Within HSE06, carbon replacing nitrogen next to carbon replacing nitrogen (CN–CN) in beta-Si₃N₄ (charge -1, spin 1/2, on the N site with 3 Si at a mean 1.73 Å and the N site with 3 Si at a mean 1.73 Å, about C3h symmetry, nucleus: Si with 4 N at 1.73 to 1.74 Å, 4.35 Å from the atom with the most spin, mean of 6 alike) (remark: this charge is never the stable one; the isotropic part lacks core polarization) is found to have a ²⁹Si HFC Axx (principal value of smallest magnitude) of -0.85 MHz, a ²⁹Si A-tensor principal component of second-largest magnitude of -0.98 MHz and a ²⁹Si HF tensor principal value Aii (largest in magnitude) of -1.42 MHz.
Within HSE06, interstitial Fe in diamond cubic Si (Fd-3m) (charge +1, spin 3/2, about C3v symmetry, nucleus: Si with 4 Si at 2.35 to 2.39 Å and 1 Fe at 2.78 Å, 2.78 Å from the atom with the most spin, mean of 3 alike) (remark: the isotropic part lacks core polarization) is found to have a ²⁹Si HFC Axx (principal value of smallest magnitude) of -2.76 MHz, a ²⁹Si A-tensor principal component of second-largest magnitude of -4.52 MHz and a ²⁹Si HF tensor principal value Aii (largest in magnitude) of -5.38 MHz.
A carbon monovacancy next to hydrogen at an interstitial site (V_C–Hᵢ) in 4H-SiC (4H polytype, charge 0, spin 1/2, on the quasi-cubic site of C, about Cs symmetry, nucleus: Si with 4 C at 1.87 to 1.90 Å, 3.02 Å from the atom with the most spin, mean of 2 alike) was studied in HSE06 (remark: the isotropic part lacks core polarization), where its ²⁹Si HFC Axx (principal value of smallest magnitude) equals -13.9 MHz, its ²⁹Si A-tensor principal component of second-largest magnitude equals -14.2 MHz and its ²⁹Si HF tensor principal value Aii (largest in magnitude) equals -18.9 MHz.
Within HSE06, iron replacing silicon (FeSi) in low quartz (SiO₂) (charge -2, spin 2, about C2 symmetry, nucleus: Si with 4 O at 1.56 to 1.65 Å, 3.11 Å from the atom with the most spin, mean of 2 alike) (remark: the isotropic part lacks core polarization) is found to have a ²⁹Si HFC Axx (principal value of smallest magnitude) of -3.44 MHz, a ²⁹Si A-tensor principal component of second-largest magnitude of -3.89 MHz and a ²⁹Si HF tensor principal value Aii (largest in magnitude) of -5.24 MHz.